Calculated properties

crystal	symmetry	theory	calculated band gap [eV]
AlSiTe	R3̄m	G0W0 with spin-orbit coupling	1.8
AlGeTe3	R-3	DD-RSH-CAM with spin-orbit coupling	1.6
Mg₆SiO₈	Fm3̄m	HSE06	6.8
AsSe2	C2	HSE06	1.8
Ga₄SnO₈	C2/m	HSE06	4.1
ZnZrNb₂O₈	C2/c	HSE06	5.2
alpha-BeCl₂	Ibam	HSE06+D3	7.9
Ca₃Cu₂(AsO₄)₄	P1	r2SCAN+U	1.0